First-principles data

* Mo$_2$W$_2$Si$_7$Ge in I4mm, pressure: 4.5 GPa: PET-MAD-S 1.6 (machine-learned potential) lowest optical phonon at the zone centre (negative if imaginary) 153.9 cm⁻¹
* Mn$_2$B$_2$Si in Cmmm, (001) biaxial strain, ε = -1.6%: DFT-r2SCAN lowest optical phonon at the zone centre (negative if imaginary) 196.6 cm⁻¹
* Co2HfSi2 in I4/mmm, -0.75% biaxial strain in the (100) plane: DFT-r2SCAN lowest optical phonon at the zone centre (negative if imaginary) 144.4 cm⁻¹
* Ni2CuSn in I4/mmm, +2% biaxial strain in the (001) plane: DFT-r2SCAN lowest optical phonon at the zone centre (negative if imaginary) 151.7 cm⁻¹
* Zr2TiS3H3Br3 in Cm: rVV10 lowest optical phonon at the zone centre (negative if imaginary) 119.5 cm⁻¹
* Zr$_3$S$_2$Se$_4$ in P$\bar{3}$m1: rVV10 lowest optical phonon at the zone centre (negative if imaginary) 21.52 cm⁻¹
* HgTe in P3221, +1% biaxial strain in the (11-20) plane: DFT-HSE06 lowest optical phonon at the zone centre (negative if imaginary) 16.20 cm⁻¹
* Lu$_4$SnC$_2$Bi in P$\bar{6}$m2, fixed Lu$_4$SnC$_2$Sb cell: DFT-PBEsol lowest optical phonon at the zone centre (negative if imaginary) 40.57 cm⁻¹
* RbBaSrO6I in R3: DFT-PBEsol lowest optical phonon at the zone centre (negative if imaginary) 79.53 cm⁻¹, mean electronic relative permittivity 3.226, long-wavelength refractive index (mean over directions) 1.796, birefringence (extraordinary less ordinary index) -0.070
* CoZnTi$_4$N$_2$ in Amm2, (010) biaxial strain, ε = -1.2%: PET-OMat-S (machine-learned potential) lowest optical phonon at the zone centre (negative if imaginary) 29.03 cm⁻¹
* BAl$_3$SbAs$_3$ in P3m1: PET-OMAD-S (machine-learned potential) lowest optical phonon at the zone centre (negative if imaginary) 43.96 cm⁻¹
* open-framework silicon (Si24), (010) biaxial strain, ε = -0.5%: SevenNet-0 (machine-learned potential) lowest optical phonon at the zone centre (negative if imaginary) 52.43 cm⁻¹